At the GGA-PBEsol level, Au$_{2}$HgSiSSe$_{3}$ in No. 8 (lattice fixed to that of Ag$_{2}$HgSiSSe$_{3}$) (remark: without LO-TO splitting) shows a highest-frequency Γ mode without LO–TO splitting of 462 1/cm. At the GGA-PBEsol level, Sn$_{2}$GePb$_{5}$ in No. 35 (remark: without LO-TO splitting) shows a highest-frequency Γ mode without LO–TO splitting of 185 1/cm. According to r²SCAN, SiSn in No. 186 ((0001)-plane biaxial strain: -1%) (remark: without LO-TO splitting) has a highest-frequency Γ mode without LO–TO splitting of 356 1/cm. According to HSE, HfZr2C3 in P3m1 (-0.8% biaxial strain in the (0001) plane) (remark: without LO-TO splitting) has a highest-frequency Γ mode without LO–TO splitting of 695 1/cm. According to HISS, Ir$_{3}$Zn in No. 47 (remark: without LO-TO splitting) has a highest-frequency Γ mode without LO–TO splitting of 215 1/cm. According to HSE12s, CuPd2In3 in P-3m1 (remark: without LO-TO splitting) has a highest-frequency Γ mode without LO–TO splitting of 150 1/cm. At the MACE-MPA-0 (machine-learned potential) level, LaAgSb in No. 109 (remark: without LO-TO splitting) shows a highest-frequency Γ mode without LO–TO splitting of 178 1/cm. According to HSE, Pb$_{4}$MgS$_{5}$ in No. 166 (at 1 gigapascals) (remark: without LO-TO splitting) has a highest-frequency Γ mode without LO–TO splitting of 292 1/cm. According to r²SCAN+D3(BJ), YVS$_{4}$ in No. 2 (at 2 gigapascals) (remark: without LO-TO splitting) has a highest-frequency Γ mode without LO–TO splitting of 548 1/cm. According to HSE, RuAgZnSn in F-43m (on the lattice of RuRhZnSn) (remark: doubtful: differences from other cells or methods may come from unequal k-meshes, smearings or other settings; without LO-TO splitting) has a highest-frequency Γ mode without LO–TO splitting of 206 1/cm. According to rev-vdW-DF2, ScPtPdIn in No. 216 ((111)-plane biaxial strain: -3.6%) (remark: without LO-TO splitting) has a highest-frequency Γ mode without LO–TO splitting of 241 1/cm. According to PET-OMat-S (machine-learned potential), monoclinic rubidium potassium indium chloride RbK2InCl4 in P2/m, monoclinic (remark: without LO-TO splitting) has a highest-frequency Γ mode without LO–TO splitting of 142 1/cm.